PBE run on Li3Cu2O4 (C2/m, #12), Ni-on-Cu substitution, 16.7% Ni-doped (remark: doubtful) finished: spin polarisation of the electronic states near the Fermi level = 19.77 %, total spin magnetic moment of the cell = 2.225 Bohr magnetons
PBE run on TaMoCo6 (Amm2, #38) finished: spin polarisation of the electronic states near the Fermi level = -8.07 %, highest spin magnetic moment among all atomic sites = 0.393 Bohr magnetons
PBE run on MgO, (0001) film, around 11 angstroms thick, outermost magnesium swapped out for nickel (remark: doubtful) finished: spin polarisation of the electronic states near the Fermi level = -73.30 %
PBE run on CoCu3Al2 (11-20) surface (R-3m, #166), 5.8 Å thick film (remark: doubtful) finished: spin polarisation of the electronic states near the Fermi level = -51.62 %
PBEsol run on corundum V2O3 (R-3c), (0001) surface, 4.7 Å film (remark: doubtful) finished: spin polarisation of the electronic states near the Fermi level = 53.55 %, highest spin magnetic moment among all atomic sites = 1.304 Bohr magnetons
PBE run on HfVS4 (C2/m, #12), sheet, 1-layer finished: spin polarisation of the electronic states near the Fermi level = 92.28 %, highest spin magnetic moment among all atomic sites = 1.065 Bohr magnetons
PBEsol run on L11 NiCu (R-3m), (10-10) surface, 5.7 Å film (remark: doubtful) finished: spin polarisation of the electronic states near the Fermi level = -59.51 %
r2SCAN run on Fe2CoNi2 (Cm, #8), Mn-on-Fe substitution (next to 2 Co, 4 Fe and 6 Ni), 25% Mn-doped finished: spin polarisation of the electronic states near the Fermi level = -62.79 %, total spin magnetic moment of the cell = 18.47 Bohr magnetons, highest spin magnetic moment among all atomic sites = 3.458 Bohr magnetons
PBEsol run on FeB-type MnB (Pnma), (001) surface, 6.1 Å film finished: spin polarisation of the electronic states near the Fermi level = 25.32 %, highest spin magnetic moment among all atomic sites = 2.136 Bohr magnetons
r2SCAN run on MnPd2Li (Fm-3m), (110) surface, 6.4 Å film finished: spin polarisation of the electronic states near the Fermi level = 9.78 %, highest spin magnetic moment among all atomic sites = 4.176 Bohr magnetons
PBEsol run on PdCoNi (P3m1, #156) finished: spin polarisation of the electronic states near the Fermi level = -67.91 %, highest spin magnetic moment among all atomic sites = 1.907 Bohr magnetons
PBE run on MnGaGe (P4/nmm, #129) (remark: doubtful) finished: spin polarisation of the electronic states near the Fermi level = -29.32 %
PBEsol run on HfCo2 (Fd-3m, #227), neutral Hf-site vacancy, calculated in a cell of 24 atoms (remark: doubtful) finished: spin polarisation of the electronic states near the Fermi level = -25.04 %, total spin magnetic moment of the cell = 8.972 Bohr magnetons, highest spin magnetic moment among all atomic sites = 0.904 Bohr magnetons
PBEsol run on CoCu3 (P4/mmm), (110) surface, 5.2 Å film finished: spin polarisation of the electronic states near the Fermi level = -54.24 %, highest spin magnetic moment among all atomic sites = 1.755 Bohr magnetons
rVV10 run on NiPS4 (C2/m, #12), sheet, 1-layer (remark: doubtful: differences from other cells or methods may come from unequal k-meshes, smearings or other settings) finished: spin polarisation of the electronic states near the Fermi level = 64.27 %
LDA run on rutile-type CrO2 (001) surface, 7.2 Å thick film (remark: doubtful: the average over energy may be far from the value at the Fermi level itself, and can even change the other way) finished: spin polarisation of the electronic states near the Fermi level = 40.41 %